Calculated properties

crystal & case & functional & result \\
\hline
GaN (10-10) (clean, 1 Sc in nearest like top-layer site not bonded to reaction site) & reaction NH3(g) → NH2* + H* (dissociative adsorption; NH2 goes to the Ga atom and H to the N atom) at two bonded surface atoms (bare Ga and bare N), 1.32 nm² surface cell & r2SCAN+rVV10 & transition-state interatomic distance of the N–Ga bond made in the reaction 2.01 angstrom; transition-state interatomic distance of the H–N bond made in the reaction 1.42 angstrom; d(N–H) at the TS (bond cleaved) 1.25 angstrom; νi(TS), lower bound 1319 1/cm \\
GaN(0001)-(2×2)-Ga_ad, clean surface & reaction NH3(g) → NH2* + H* (dissociative adsorption; NH2 goes to the Ga rest atom and H to the Ga adatom) at an adatom and the nearest rest atom (bare Ga and bare Ga), 1.05 nm² surface cell & r2SCAN+rVV10 & transition-state interatomic distance of the N–Ga bond made in the reaction 1.91 angstrom; transition-state interatomic distance of the H–Ga bond made in the reaction 1.93 angstrom; d(N–H) at the TS (bond cleaved) 1.64 angstrom; νi(TS), lower bound 1106 1/cm \\